Calculated properties

TaLuN2 (P6_3/mmc, no. 194), neutral V_N center, N-rich chemical potentials | r2SCAN meta-GGA | ΔEf: 4.62 eV
(0001)-oriented Co12Mn5Y2 surface (R-3m, no. 166) | r2SCAN meta-GGA | surface energy σ: 1.83 J/m^2
Hg8Cd7PdO16 (C2/m), (20-1) surface | r2SCAN meta-GGA (remark: may be polar) | surface energy σ: 0.44 J/m^2
double perovskite tricalcium tellurate | HSEsol | computed min. direct gap: 5.98 eV | computed fundamental gap including spin–orbit effects: 5.68 eV | density ρ: 4.52 g/cm^3 | decomposition energy (negative if stable): 7 meV/atom
Ba2V2O7 (P-1), Sn on V's site | r2SCAN, against HSE06's band edges | donor transition level below the conduction band minimum: 3.65 eV | acceptor level above the VBM: 1.50 eV | deepest defect transition level, from the nearer of the VBM and CBM: 1.50 eV | defect PL peak position: 2.90 eV | defect capture barrier Eb (classical): 2.54 eV
InSc2Te (P6_3/mmc, no. 194) | r2SCAN+rVV10 | K0: 65 GPa
Sc5Si6 (Cmcm, no. 63) | r2SCAN meta-GGA | density ρ: 3.36 g/cm^3 | decomposition energy (negative if stable): 32 meV/atom | cohesive energy: 5.14 eV per atom | DOS(EF): 0.48 per eV per atom
SiSe (Pmma) | r2SCAN+rVV10 | enthalpy of formation: -0.31 eV per atom